First-principles data

| crystal | symmetry | system | method | remark | result |
|---|---|---|---|---|---|
| MgB12H12 | R-3 | - | r2SCAN | - | E_form -0.3 eV/atom |
| 2H delafossite YCuO2 | - | - | r2SCAN+U | - | cell volume per atom 15 Å3/atom |
| K2Na2Bi2Si2O7(CO3)2 | C2 | (001) slab, against: Si | r2SCAN+rVV10 | - | ionization potential (semilocal DFT) 4.45 eV; CBM depth below vacuum (semi-local functional) 0.79 eV |
| PuO2(SO4) | C2/c | - | r2SCAN+rVV10 | - | ρ 5.10 g/cm^3; energy above the convex hull of competing phases -47 meV per atom; cohesive energy 5.10 eV/atom |
| ordered BaCd0.5Zn0.5Te2 | I-42m | (101) slab | r2SCAN+rVV10 | - | surface energy σ 0.5 J m-2 |
| SrMgCdP2 (strontium magnesium cadmium phosphide) | P21/m | (11-1) slab | r2SCAN | - | ionization potential (IP) 4.0 eV |
| ordered W0.5Mo0.5O3 | P21/c | Cu_i center | r2SCAN | may include the filling of a band | Cu binding energy (one added atom) -0.42 eV |
| La2TiWO7Cl2 | P42/m | - | r2SCAN | - | E_form -3.0 eV/atom |